DFT results

4H-SiC, Ag_Si, on the 2b site with 4 C neighbours at a mean 1.89 Å by DD-RSH-CAM → distance from the Ag atom to its nearest neighbour, C (charge -1) 2.13 Å, displacement of the Ag atom from the lattice site (charge -1) 0.04 Å, distance from the Ag atom to its nearest neighbour, C (charge -2) 2.15 Å, displacement of the Ag atom from the lattice site (charge -2) 0.01 Å